First-principles data

[RPBE//r2SCAN+rVV10] (2×2) reconstruction of clean InAs(111)B, reaction HCl(g) → Cl* + H* (dissociative adsorption) at two atoms of one trimer (bare As and bare As), 1.92 nm² cell (remark: r2SCAN+rVV10 missed its lab check on barriers; a lower path may exist): activation barrier (from the adsorbed state) = 1.18 eV, transition-state energy (relative to the separated reactants) = 1.18 eV, reverse barrier = 0.05 eV
[r2SCAN on r2SCAN+rVV10 geometries] BSG (Si30B8O72, B:Si = 4:15), reaction Si-O + H2 → Si-H + H-O of one molecule with one Si-O bond, at the bond with the lowest transition state found (remark: barely checked against measurements; the glass is a bond-switching model; probably about 0.2 eV too low, to judge by coupled cluster on molecules): activation barrier (from the molecule's lowest state beside the bond) = 2.03 eV
[HSE06-D3(BJ)//r2SCAN+rVV10] 4H-SiC(0001) with 1 ML H (one per top Si), reaction Si-H* + AlMe3 → Si-AlMe2* + CH4 (ligand exchange on a hydrogen-ended surface), 0.98 nm² cell (remark: not checked against measurements; on the hexagonally stacked one of this polytype's two terraces): activation barrier (from the adsorbed state) = 1.60 eV, transition-state energy (relative to the separated reactants) = 1.07 eV, reverse barrier (from the adsorbed products) = 1.73 eV, overall barrier (largest rise from any state to a later one, desorption included) = 1.60 eV
[HSE06-D3(BJ)//r2SCAN+rVV10] (2×1) dimer reconstruction of silicon (100) bearing one chemisorbed hydrogen atom on each dimer atom, reaction Si-H* + Ta(OEt)5 → Si-Ta(OEt)4* + EtOH (ligand exchange on a hydrogen-ended surface), 1.18 nm² cell (remark: not checked against measurements; crowded by its periodic images): activation barrier (from the adsorbed state) = 1.02 eV, transition-state energy (relative to the separated reactants) = 0.04 eV, reverse barrier (from the adsorbed products) = 0.49 eV
[RPBE//r2SCAN+rVV10] α-cristobalite SiO2(101) with 4.9 single Si-OH groups per nm², reaction O-CrO2Cl* + H2O → O-CrO2(OH)* + HCl (co-reactant's ligand exchange; following O-H* + CrO2Cl2 → O-CrO2Cl* + HCl; the grafted Cr is bonded to one O of the surface), 1.63 nm² cell (remark: r2SCAN+rVV10 missed its lab check on barriers): activation barrier (largest rise from a minimum to a saddle) = 1.02 eV, transition-state energy (relative to the separated reactants) = 0.68 eV, reverse barrier (largest rise from a minimum to a saddle) = 0.40 eV, overall barrier (largest rise from any state to a later one, desorption included) = 1.02 eV
[RPBE//r2SCAN+rVV10] clean Ge(3 ML)/Si(001)-(2×1), reaction SiH4(g) → SiH3* + H* (dissociative adsorption) at the two atoms of one dimer (bare Ge and bare Ge), 2.36 nm² cell (remark: r2SCAN+rVV10 missed its lab check on barriers): activation barrier (from the adsorbed state) = 0.70 eV, transition-state energy (relative to the separated reactants) = 0.89 eV, reverse barrier = 1.63 eV, overall barrier (largest rise from any state to a later one) = 0.89 eV
[HSE06-D3(BJ)//r2SCAN+rVV10] GaAs(001)-β2(2×4), clean, reaction H2O(g) → OH* + H* (dissociative adsorption; OH goes to the Ga atom and H to the As atom) at a threefold atom at the trench's edge and the dimer atom that it bears (bare Ga and bare As), 2.55 nm² cell (remark: r2SCAN+rVV10 missed its lab check on barriers): activation barrier (from the adsorbed state) = 1.34 eV, transition-state energy (relative to the separated reactants) = 0.51 eV, reverse barrier = 1.08 eV
[RPBE//r2SCAN+rVV10] a-Si3N4 slab carrying 4.3 F and 4.3 NH per nm² of surface, etch step (*N)SiF3 + H(g) → *N• + SiHF3(g) (H• breaking the last Si-N back bond, from the Si side; once the site has reacted with 2 HF), at a site with one Si that starts bonded to F at 1.57, F at 1.58, F at 1.58 and N at 1.67 Å, whose 1.67 Å bond breaks, 1.16 nm² cell (remark: r2SCAN+rVV10 missed its lab check on barriers; any barrier to the etchant's arrival is left out; its edge-sharing tetrahedra may be unusually reactive; no saddle was found; one patch of a glass that a learned potential made; one site of one small amorphous model; semilocal DFT tends to lower or remove radicals' barriers; the surface is metastable, as it has a lower form): activation barrier (from the adsorbed state) = 0.17 eV, overall barrier (largest rise from any state to a later one, desorption included) = 0.34 eV